Relaxed structures from a DFT study of an N vacancy near the interface of SiO2 on the polar faces of GaN

They can include metastable forms and reference structures, such as a clean host or a free molecule. Learned potentials proposed many of the starting structures, and made any amorphous part.

A periodic cell (Ga79H6N74O73Si33, net moment 1 μB), relaxed in HSE06:
265
Lattice="11.4786 0 0 -0.4415 11.4701 0 0.483 -0.349 25.1699" pbc="T T T"
N 2.204 8.831 0.312
N 8.441 7.224 0.52
N 4.582 11.11 0.6
N 9.369 4.196 0.715
N 3.22 5.743 0.723
N 0.101 6.495 0.714
N 5.385 8.042 0.689
N 1.889 0.458 0.842
N 6.227 4.9 0.767
N 10.693 9.578 0.837
N 10.308 1.202 0.924
N 7.184 1.93 0.921
N 1.009 3.479 0.862
N 7.712 10.367 0.862
N 4.102 2.706 0.989
Ga 3.942 9.342 1.122
Ga 1.869 7.072 1.241
Ga 8 5.448 1.271
Ga 10.24 7.75 1.261
Ga 7.17 8.567 1.335
Ga 1.024 10.086 1.303
Ga 6.738 0.112 1.397
Ga 3.718 0.86 1.377
Ga 8.968 2.442 1.449
Ga 2.767 4.001 1.441
Ga 11.118 4.752 1.363
Ga 4.984 6.242 1.388
Ga 0.566 1.708 1.5
Ga 5.868 3.198 1.538
Ga 9.448 10.903 1.506
N 1.922 7.068 3.233
N 10.252 7.788 3.25
N 11.158 4.741 3.323
N 8.058 5.513 3.262
N 4.988 6.342 3.335
N 7.18 8.559 3.291
N 1.049 10.072 3.271
N 6.75 0.118 3.36
N 3.721 0.83 3.359
N 0.604 1.683 3.422
N 8.956 2.448 3.4
N 2.788 3.979 3.376
N 9.435 10.854 3.429
N 5.87 3.216 3.451
Ga 2.458 8.852 3.841
Ga 3.23 5.786 3.948
Ga 0.135 6.545 3.902
Ga 8.506 7.275 3.943
Ga 10.765 9.544 3.95
Ga 1.929 0.374 3.969
Ga 10.303 1.182 4.027
Ga 7.191 1.914 4.017
Ga 4.099 2.663 4.011
Ga 1.012 3.486 3.996
Ga 9.381 4.257 3.965
Ga 6.312 5.035 3.987
Ga 5.406 8.148 4.014
Ga 7.652 10.328 3.984
Ga 4.587 11.001 4.043
N 1.911 0.388 5.921
N 1.01 3.469 5.927
N 9.384 4.257 5.915
N 6.316 5.009 5.933
N 3.245 5.769 5.894
N 0.147 6.533 5.873
N 8.521 7.286 5.906
N 2.393 8.841 5.851
N 10.77 9.562 5.901
N 7.655 10.33 5.939
N 10.302 1.172 5.973
N 7.189 1.922 5.952
N 4.089 2.697 5.958
N 5.456 8.046 5.972
N 4.567 11.105 5.992
Ga 8.955 2.463 6.537
Ga 11.164 4.742 6.527
Ga 1.929 7.056 6.486
Ga 10.289 7.796 6.536
Ga 9.438 10.826 6.547
Ga 6.785 0.139 6.593
Ga 3.66 0.904 6.573
Ga 0.61 1.679 6.565
Ga 5.871 3.222 6.558
Ga 2.762 4.003 6.553
Ga 8.066 5.518 6.595
Ga 4.997 6.267 6.593
Ga 7.219 8.556 6.599
Ga 4.131 9.314 6.6
Ga 1.046 10.08 6.557
N 1.944 7.053 8.42
N 6.787 0.142 8.543
N 3.655 0.907 8.52
N 0.622 1.671 8.521
N 8.937 2.458 8.465
N 5.859 3.231 8.505
N 2.732 4.015 8.494
N 11.156 4.72 8.47
N 10.278 7.8 8.49
N 1.036 10.092 8.54
N 9.453 10.813 8.497
N 8.046 5.513 8.559
N 5.002 6.27 8.551
N 7.22 8.562 8.557
N 4.142 9.316 8.57
Ga 10.284 1.177 9.012
Ga 0.177 6.524 8.995
Ga 7.181 1.954 9.136
Ga 4.063 2.735 9.065
Ga 9.388 4.225 9.126
Ga 2.346 8.797 9.145
Ga 4.562 11.138 9.128
Ga 1.92 0.395 9.225
Ga 0.99 3.464 9.181
Ga 6.279 4.985 9.247
Ga 3.224 5.777 9.176
Ga 8.531 7.284 9.205
Ga 5.479 8.025 9.213
Ga 10.767 9.546 9.201
Ga 7.696 10.345 9.18
N 10.247 1.188 10.889
N 3.999 2.765 10.947
N 0.234 6.524 10.862
N 7.138 1.962 11.081
N 9.369 4.209 11.064
N 3.236 5.77 11.099
N 2.385 8.803 11.091
N 7.758 10.373 11.124
N 4.547 11.155 11.109
N 0.909 3.434 11.202
N 8.524 7.273 11.181
N 5.498 8.054 11.23
N 10.806 9.489 11.24
N 1.941 0.408 11.282
N 6.228 4.959 11.258
Ga 4.141 9.344 11.464
Ga 11.115 4.847 11.6
Ga 6.812 0.165 11.699
Ga 3.759 1.052 11.73
Ga 0.449 1.579 11.689
Ga 8.936 2.419 11.66
Ga 5.731 3.122 11.724
Ga 10.363 7.6 11.664
Ga 9.555 10.911 11.676
Ga 2.726 4.003 11.784
Ga 8.033 5.452 11.77
Ga 1.905 7.003 11.781
Ga 7.283 8.624 11.887
Ga 1.107 10.036 11.917
Ga 4.922 6.271 11.96
O 10.638 6.042 13.056
O 10.964 0.328 13.178
O 4.884 2.052 13.201
H 2.73 3.936 13.313
H 1.679 6.936 13.293
O 6.649 -0.154 13.437
O 8.957 1.995 13.42
O 8.198 5.302 13.557
O 7.405 8.952 13.677
O 1.481 9.761 13.66
O 4.784 6.384 13.784
Si 9.832 0.929 14.244
Si 9.614 5.577 14.244
Si 7.076 10.369 14.395
O 8.5 11.13 14.736
Si 4.953 2.418 14.806
O 6.055 3.625 14.885
O 3.145 8.062 14.935
O 10.149 4.251 14.97
Si 2.379 9.483 14.951
O 3.547 10.62 14.971
Si 3.923 6.66 15.122
O 3.502 2.903 15.322
O 2.813 5.47 15.313
O 9.617 6.819 15.281
O 10.587 1.677 15.459
O 5.415 1.19 15.733
O 0.978 3.492 15.688
O 6.107 10.246 15.702
Si 10.891 3.198 15.937
Si 2.489 4.011 15.925
O 7.367 5.822 16.034
Si 4.738 11.072 15.975
Si 6.774 4.298 16.173
O 1.509 9.566 16.295
Si 8.512 6.925 16.443
O 4.78 6.758 16.535
O 7.9 3.282 16.712
O 8.171 8.498 16.67
O 10.472 9.853 16.843
O 5.623 4.424 17.309
O 10.345 3.332 17.473
O 2.63 4.1 17.508
Si 0.464 9.581 17.495
Si 9.002 9.633 17.491
O 4.246 10.798 17.489
O 8.09 10.954 17.687
Si 5.264 5.915 17.855
O 9.106 6.447 17.867
Si 8.817 3.186 18.052
O 0.501 8.155 18.284
O 0.867 10.792 18.51
O 6.595 6.408 18.688
O 8.569 1.802 18.826
Si 2.738 4.851 18.912
O 4.055 5.801 18.915
Si 4.875 -0.191 19.021
Si 8 0.303 18.996
O 9.37 9.191 19.009
O 8.356 4.345 19.097
Si 8.128 5.951 19.062
O 6.413 0.265 19.16
O 1.444 5.783 19.182
O 3.983 1.14 19.276
Si 0.97 7.281 19.568
O 2.889 3.64 19.95
Si 1.175 -0.148 20.04
O 4.019 10.03 19.995
O 2.256 8.026 20.197
O 1.639 1.385 20.274
Si 3.118 2.084 20.28
O 8.14 11.067 20.34
Si 9.424 10.096 20.357
O 8.589 6.611 20.453
O 10.681 11.098 20.481
O 11.214 7.119 20.628
Si 2.85 9.351 20.904
O 1.663 10.438 21.009
Si 9.76 7.354 21.29
O 9.476 8.941 21.47
O 3.953 2.184 21.656
O 5.345 0.046 22.336
O 3.188 8.902 22.434
Si 4.823 1.481 22.802
O 9.637 6.756 22.817
O 1.016 7.662 23.434
O 5.709 8.96 23.397
O 4.901 4.458 23.513
O 6.033 2.24 23.577
O 9.769 2.234 23.637
O 11.041 4.597 23.553
O 2.316 5.081 23.575
O 8.346 4.412 23.66
O 6.972 6.572 23.665
Si 2.188 8.71 23.712
O 7.785 -0.244 23.824
O 1.112 1.22 23.768
O 4.291 6.9 23.794
O 8.308 8.647 23.839
O 1.598 10.232 23.819
Ga 5.604 10.7 23.767
O 3.688 1.04 23.942
Ga 0.736 5.916 23.915
Si 8.521 7.063 23.946
O 9.905 10.661 23.852
Ga 6.585 4.004 23.978
Ga 10.849 0.902 24.118
Si 9.777 3.772 24.061
Si 3.774 5.388 24.095
Si 5.732 7.565 24.083
Si 2.303 0.289 24.254
Si 8.441 10.175 24.265
H 1.502 3.072 25.01
H 11.114 9.353 24.993
H 7.639 1.547 25.066
H 4.662 2.359 25.144

A periodic cell (Ga79H6N74O73Si33, charge -1), relaxed in HSE06:
265
Lattice="11.4786 0 0 -0.4415 11.4701 0 0.483 -0.349 25.1699" pbc="T T T"
H 4.163 2.672 -0.002
N 2.147 8.813 0.268
N 8.423 7.228 0.526
N 9.356 4.197 0.714
N 3.215 5.733 0.729
N 0.074 6.49 0.701
N 5.356 8.06 0.72
N 4.555 11.064 0.653
N 1.881 0.454 0.84
N 6.208 4.905 0.782
N 10.659 9.578 0.823
N 10.3 1.205 0.931
N 7.171 1.929 0.93
N 1.005 3.478 0.87
N 7.696 10.372 0.867
N 4.095 2.684 1.014
Ga 1.848 7.061 1.226
Ga 7.986 5.452 1.278
Ga 10.224 7.75 1.265
Ga 3.837 9.298 1.276
Ga 0.995 10.08 1.283
Ga 6.718 0.11 1.422
Ga 3.714 0.831 1.419
Ga 11.108 4.749 1.365
Ga 4.972 6.264 1.415
Ga 7.15 8.574 1.355
Ga 0.564 1.704 1.508
Ga 8.956 2.444 1.457
Ga 2.768 3.993 1.455
Ga 9.431 10.904 1.514
Ga 5.859 3.199 1.553
N 1.889 7.021 3.216
N 11.155 4.734 3.325
N 8.058 5.516 3.269
N 10.259 7.783 3.25
N 7.231 8.567 3.299
N 0.998 10.086 3.252
N 6.793 0.157 3.374
N 3.755 0.784 3.392
N 0.619 1.686 3.428
N 8.969 2.46 3.407
N 2.805 3.972 3.389
N 4.992 6.401 3.359
N 9.441 10.866 3.434
N 5.873 3.234 3.466
Ga 2.492 8.862 3.6
Ga 3.239 5.8 3.943
Ga 0.136 6.54 3.899
Ga 8.516 7.279 3.944
Ga 10.761 9.545 3.946
Ga 1.945 0.357 3.965
Ga 10.315 1.189 4.026
Ga 7.202 1.932 4.024
Ga 4.111 2.637 4.016
Ga 1.022 3.489 3.994
Ga 9.382 4.263 3.967
Ga 6.3 5.068 3.99
Ga 5.422 8.281 4.041
Ga 7.666 10.342 3.987
Ga 4.67 10.904 4.075
N 2.427 8.852 5.774
N 1.924 0.394 5.922
N 1.02 3.474 5.93
N 9.397 4.264 5.922
N 6.328 5.014 5.94
N 3.258 5.774 5.894
N 0.158 6.538 5.875
N 8.537 7.289 5.913
N 10.781 9.564 5.902
N 10.314 1.179 5.977
N 7.206 1.935 5.964
N 4.101 2.704 5.967
N 5.483 8.044 6.011
N 7.672 10.337 5.951
N 4.591 11.127 6.038
Ga 1.952 7.087 6.444
Ga 8.97 2.471 6.538
Ga 2.775 4.013 6.543
Ga 11.178 4.751 6.522
Ga 10.303 7.8 6.53
Ga 1.08 10.067 6.511
Ga 9.455 10.831 6.545
Ga 6.804 0.15 6.602
Ga 3.677 0.908 6.568
Ga 0.624 1.68 6.557
Ga 5.883 3.229 6.556
Ga 8.076 5.525 6.594
Ga 5.01 6.276 6.588
Ga 7.236 8.561 6.605
Ga 4.142 9.32 6.576
N 1.958 7.064 8.4
N 3.666 0.917 8.525
N 0.634 1.677 8.522
N 8.952 2.465 8.471
N 5.873 3.236 8.511
N 2.745 4.023 8.491
N 11.169 4.727 8.471
N 10.292 7.804 8.491
N 1.053 10.093 8.519
N 9.469 10.821 8.501
N 6.809 0.15 8.558
N 8.059 5.518 8.565
N 5.015 6.271 8.555
N 7.24 8.569 8.57
N 4.154 9.321 8.572
Ga 10.298 1.183 9.01
Ga 0.196 6.533 8.981
Ga 7.196 1.962 9.136
Ga 4.075 2.743 9.057
Ga 9.402 4.231 9.124
Ga 2.36 8.803 9.129
Ga 4.577 11.143 9.11
Ga 1.933 0.393 9.203
Ga 1.006 3.472 9.165
Ga 6.29 4.99 9.244
Ga 3.235 5.788 9.161
Ga 8.546 7.289 9.203
Ga 5.492 8.03 9.197
Ga 10.787 9.552 9.182
Ga 7.714 10.351 9.182
N 10.263 1.193 10.893
N 4.013 2.772 10.945
N 0.247 6.528 10.856
N 7.151 1.967 11.087
N 9.383 4.212 11.066
N 3.248 5.778 11.091
N 2.395 8.808 11.083
N 7.773 10.379 11.131
N 4.56 11.161 11.1
N 0.926 3.444 11.193
N 8.539 7.276 11.186
N 5.511 8.057 11.228
N 10.821 9.495 11.229
N 1.952 0.41 11.278
N 6.241 4.964 11.261
Ga 4.154 9.348 11.438
Ga 11.129 4.852 11.592
Ga 10.378 7.611 11.645
Ga 6.822 0.168 11.694
Ga 3.77 1.053 11.711
Ga 0.472 1.593 11.656
Ga 8.949 2.421 11.663
Ga 5.743 3.127 11.719
Ga 9.57 10.912 11.675
Ga 2.742 4.012 11.775
Ga 8.046 5.455 11.766
Ga 1.917 7.01 11.771
Ga 7.294 8.628 11.883
Ga 1.118 10.037 11.907
Ga 4.933 6.278 11.951
O 10.659 6.032 13.06
O 10.947 0.294 13.19
O 4.888 2.052 13.2
H 2.741 3.948 13.306
H 1.695 6.939 13.284
O 6.648 -0.154 13.435
O 8.962 1.991 13.425
O 8.211 5.298 13.557
O 7.407 8.952 13.679
O 1.474 9.749 13.656
O 4.783 6.379 13.783
Si 9.827 0.916 14.246
Si 9.628 5.572 14.24
Si 7.069 10.367 14.394
Si 4.954 2.412 14.801
O 8.481 11.135 14.762
O 6.057 3.618 14.886
O 3.146 8.06 14.941
Si 2.37 9.475 14.946
O 10.15 4.248 14.981
O 3.53 10.62 14.975
Si 3.922 6.655 15.118
O 3.504 2.901 15.322
O 2.81 5.467 15.315
O 9.621 6.814 15.281
O 10.589 1.668 15.459
O 5.409 1.183 15.734
O 0.979 3.482 15.691
O 6.092 10.235 15.696
Si 10.891 3.187 15.938
Si 2.489 4.006 15.924
O 7.365 5.816 16.031
Si 4.729 11.065 15.974
Si 6.775 4.293 16.172
O 1.496 9.549 16.29
Si 8.512 6.918 16.438
O 4.778 6.749 16.535
O 7.901 3.277 16.712
O 8.164 8.49 16.667
O 10.461 9.847 16.84
O 5.623 4.417 17.309
O 10.345 3.318 17.476
O 2.63 4.094 17.507
Si 0.453 9.571 17.492
Si 8.99 9.628 17.489
O 4.242 10.785 17.488
O 8.076 10.947 17.686
Si 5.261 5.907 17.855
O 9.103 6.439 17.863
Si 8.816 3.179 18.053
O 0.484 8.145 18.282
O 0.86 10.787 18.497
O 6.592 6.4 18.685
O 8.56 1.795 18.825
Si 2.734 4.842 18.914
O 4.052 5.792 18.915
Si 4.865 -0.201 19.021
Si 7.991 0.295 18.998
O 9.357 9.186 19.006
O 8.356 4.34 19.096
Si 8.126 5.947 19.062
O 6.404 0.258 19.161
O 1.437 5.774 19.177
O 3.973 1.132 19.26
Si 0.958 7.271 19.568
O 2.886 3.629 19.948
Si 1.168 -0.154 20.03
O 4.009 10.023 19.995
O 2.249 8.017 20.178
O 1.638 1.376 20.268
Si 3.12 2.072 20.279
O 8.132 11.059 20.339
O 8.583 6.611 20.448
Si 9.418 10.09 20.356
O 10.671 11.1 20.461
O 11.201 7.102 20.623
Si 2.839 9.338 20.904
O 1.648 10.423 20.993
Si 9.751 7.347 21.3
O 9.482 8.936 21.465
O 3.971 2.163 21.641
O 5.313 0.017 22.388
O 3.162 8.88 22.426
Si 4.818 1.472 22.819
O 9.604 6.752 22.82
O 0.967 7.666 23.387
O 5.704 8.951 23.389
O 4.88 4.451 23.508
O 11.018 4.602 23.539
O 6.027 2.241 23.576
O 9.758 2.24 23.633
O 2.301 5.094 23.58
O 8.323 4.407 23.662
O 6.949 6.581 23.699
Si 2.147 8.704 23.704
O 7.734 -0.247 23.846
O 1.095 1.222 23.77
O 4.28 6.895 23.808
O 8.306 8.658 23.834
O 1.59 10.245 23.792
Ga 5.553 10.669 23.839
O 9.864 10.682 23.838
O 3.661 1.077 23.946
Ga 0.713 5.924 23.911
Ga 6.562 4.009 23.997
Si 8.497 7.075 23.961
Ga 10.833 0.91 24.131
Si 9.759 3.777 24.062
Si 3.762 5.387 24.106
Si 5.705 7.579 24.123
Si 2.291 0.295 24.258
Si 8.409 10.187 24.274
H 1.503 3.071 25.019
H 11.068 9.347 24.98
H 7.622 1.545 25.075

A periodic cell (Ga79H6N74O73Si33, charge -2, net moment 1 μB), relaxed in HSE06:
265
Lattice="11.4786 0 0 -0.4415 11.4701 0 0.483 -0.349 25.1699" pbc="T T T"
N 2.157 8.831 0.26
N 8.437 7.248 0.525
N 4.574 11.087 0.646
N 9.372 4.215 0.705
N 3.23 5.753 0.722
N 0.087 6.507 0.699
N 5.371 8.084 0.717
N 1.897 0.472 0.834
N 6.225 4.924 0.771
N 10.675 9.598 0.817
N 10.317 1.224 0.921
N 7.19 1.949 0.918
N 1.023 3.498 0.862
N 7.713 10.395 0.859
N 4.116 2.705 1.003
Ga 1.864 7.081 1.224
Ga 8.003 5.47 1.278
Ga 10.241 7.771 1.266
Ga 3.849 9.321 1.283
Ga 1.012 10.098 1.285
Ga 6.736 0.131 1.422
Ga 3.732 0.852 1.415
Ga 11.125 4.767 1.366
Ga 4.991 6.284 1.41
Ga 7.167 8.597 1.357
Ga 0.581 1.725 1.504
Ga 8.975 2.463 1.454
Ga 5.88 3.219 1.549
Ga 2.787 4.012 1.45
Ga 9.448 10.924 1.512
N 1.913 7.043 3.206
N 10.282 7.807 3.246
N 1.019 10.109 3.247
N 11.177 4.754 3.319
N 8.084 5.535 3.263
N 5.02 6.421 3.349
N 7.26 8.59 3.295
N 6.822 0.181 3.37
N 3.78 0.806 3.381
N 0.643 1.709 3.417
N 8.996 2.481 3.397
N 2.831 3.994 3.379
N 9.466 10.89 3.426
N 5.904 3.254 3.457
Ga 2.508 8.883 3.613
Ga 3.265 5.824 3.936
Ga 0.16 6.562 3.897
Ga 8.541 7.299 3.947
Ga 1.969 0.382 3.963
Ga 10.341 1.211 4.029
Ga 7.235 1.956 4.03
Ga 4.142 2.658 4.011
Ga 1.048 3.51 3.993
Ga 9.407 4.28 3.973
Ga 6.328 5.088 3.992
Ga 5.45 8.305 4.038
Ga 10.783 9.57 3.952
Ga 7.696 10.366 3.993
Ga 4.699 10.928 4.072
N 2.458 8.878 5.757
N 1.954 0.42 5.908
N 1.053 3.5 5.92
N 9.426 4.279 5.921
N 6.363 5.036 5.936
N 3.293 5.805 5.878
N 0.189 6.566 5.861
N 8.567 7.308 5.909
N 10.808 9.593 5.901
N 7.709 10.361 5.95
N 10.348 1.203 5.968
N 7.25 1.959 5.964
N 4.142 2.726 5.951
N 5.518 8.07 5.998
N 4.625 11.151 6.024
Ga 1.981 7.113 6.441
Ga 2.816 4.038 6.526
Ga 11.208 4.779 6.519
Ga 10.334 7.825 6.532
Ga 1.111 10.096 6.515
Ga 6.838 0.174 6.604
Ga 3.706 0.933 6.564
Ga 0.654 1.704 6.568
Ga 9.015 2.484 6.568
Ga 5.923 3.249 6.561
Ga 8.112 5.543 6.605
Ga 5.047 6.302 6.584
Ga 7.27 8.585 6.609
Ga 4.176 9.344 6.574
Ga 9.489 10.866 6.568
N 1.991 7.094 8.389
N 6.847 0.175 8.547
N 3.7 0.946 8.505
N 0.676 1.71 8.512
N 9.012 2.47 8.5
N 5.927 3.256 8.509
N 2.806 4.056 8.454
N 11.198 4.764 8.451
N 5.063 6.299 8.543
N 10.323 7.831 8.482
N 1.091 10.123 8.502
N 9.507 10.863 8.515
N 8.102 5.534 8.573
N 7.278 8.591 8.565
N 4.191 9.344 8.556
Ga 4.118 2.767 9.044
Ga 0.228 6.561 8.985
Ga 10.375 1.208 9.112
Ga 1.059 3.516 9.138
Ga 9.45 4.243 9.146
Ga 3.278 5.818 9.143
Ga 2.395 8.835 9.127
Ga 4.61 11.174 9.1
Ga 1.964 0.43 9.229
Ga 7.247 1.977 9.157
Ga 6.329 5.013 9.248
Ga 8.583 7.312 9.209
Ga 5.529 8.057 9.202
Ga 10.823 9.583 9.18
Ga 7.749 10.378 9.193
N 4.066 2.798 10.925
N 0.274 6.573 10.86
N 10.387 1.206 11.002
N 7.206 1.977 11.105
N 1.021 3.565 11.08
N 9.433 4.21 11.088
N 3.304 5.829 11.06
N 2.438 8.837 11.076
N 7.791 10.391 11.125
N 4.599 11.193 11.063
N 2.002 0.428 11.249
N 8.574 7.294 11.194
N 5.545 8.083 11.231
N 10.855 9.516 11.18
N 6.279 4.986 11.264
Ga 4.195 9.391 11.436
Ga 11.19 4.876 11.591
Ga 10.413 7.661 11.625
Ga 6.851 0.177 11.712
Ga 3.793 1.074 11.692
Ga 9.029 2.399 11.72
Ga 5.787 3.137 11.705
Ga 2.792 4.061 11.733
Ga 9.59 10.908 11.718
Ga 8.093 5.461 11.763
Ga 1.96 7.04 11.755
Ga 0.605 1.764 11.875
Ga 7.324 8.653 11.896
Ga 1.135 10.078 11.874
Ga 4.964 6.306 11.952
O 10.707 5.993 13.088
O 4.896 2.024 13.179
H 2.834 4.013 13.264
H 1.761 6.904 13.266
O 8.864 1.847 13.445
O 6.071 11.16 13.399
O 10.152 11.282 13.419
O 8.231 5.288 13.554
O 1.403 9.644 13.616
O 7.424 8.929 13.707
O 4.746 6.393 13.789
Si 9.656 5.524 14.239
Si 9.653 0.754 14.335
Si 6.931 10.291 14.441
Si 4.926 2.363 14.78
O 6.03 3.567 14.889
Si 2.266 9.426 14.933
O 10.122 4.173 14.975
O 3.09 8.034 15.004
O 3.365 10.627 14.989
O 8.158 11.189 15.033
Si 3.873 6.626 15.123
O 3.477 2.857 15.298
O 2.77 5.421 15.313
O 9.625 6.745 15.311
O 10.515 1.569 15.459
O 5.362 1.116 15.704
O 0.944 3.398 15.704
O 5.877 10.07 15.671
Si 10.85 3.084 15.912
Si 2.449 3.948 15.904
O 7.337 5.756 16.036
Si 4.598 11.013 15.962
Si 6.744 4.235 16.176
O 1.364 9.5 16.261
Si 8.486 6.856 16.434
O 4.735 6.689 16.546
O 7.862 3.213 16.72
O 8.103 8.421 16.657
O 10.355 9.85 16.869
O 5.593 4.357 17.315
O 10.31 3.233 17.463
O 2.611 4.037 17.492
Si 0.358 9.563 17.485
Si 8.881 9.582 17.489
O 4.141 10.781 17.495
O 7.924 10.861 17.724
Si 5.223 5.844 17.859
O 9.066 6.394 17.873
Si 8.788 3.11 18.049
O 0.406 8.149 18.3
O 0.799 10.783 18.478
O 6.554 6.331 18.701
O 8.514 1.731 18.833
Si 2.678 4.801 18.89
O 4.015 5.724 18.923
Si 4.777 -0.201 19.018
Si 7.898 0.251 19.022
O 9.253 9.13 19.007
O 8.339 4.279 19.094
O 1.388 5.756 19.112
Si 8.095 5.886 19.065
O 6.311 0.262 19.191
O 3.885 1.133 19.249
Si 0.913 7.243 19.546
Si 1.091 -0.195 20.021
O 2.765 3.603 19.953
O 3.922 10.027 19.996
O 2.221 7.963 20.159
O 1.581 1.321 20.317
Si 3.045 2.054 20.289
Si 9.338 10.048 20.343
O 8.043 11.007 20.361
O 10.582 11.075 20.419
O 8.557 6.549 20.456
O 11.175 7.056 20.621
Si 2.769 9.3 20.887
O 1.532 10.333 20.975
Si 9.723 7.308 21.29
O 9.45 8.898 21.453
O 3.941 2.161 21.625
O 5.308 0.031 22.383
O 3.134 8.863 22.404
Si 4.812 1.489 22.801
O 9.596 6.744 22.823
O 0.946 7.691 23.399
O 5.706 8.972 23.381
O 6.03 2.264 23.539
O 4.886 4.471 23.5
O 11.03 4.615 23.529
O 9.774 2.254 23.623
O 2.31 5.126 23.573
O 8.331 4.411 23.651
O 6.956 6.601 23.7
Si 2.141 8.717 23.703
O 7.747 -0.232 23.831
O 1.107 1.239 23.762
O 4.293 6.916 23.804
O 8.316 8.676 23.831
O 1.612 10.269 23.78
Ga 5.563 10.692 23.834
O 9.875 10.699 23.823
O 3.669 1.105 23.943
Ga 0.716 5.943 23.912
Ga 6.569 4.025 23.989
Si 8.504 7.093 23.965
Ga 10.847 0.924 24.126
Si 9.77 3.791 24.056
Si 3.773 5.41 24.102
Si 5.715 7.603 24.123
Si 2.304 0.316 24.256
Si 8.421 10.206 24.267
H 1.52 3.092 25.011
H 11.085 9.364 24.973
H 7.646 1.561 25.065
H 4.664 2.343 25.158
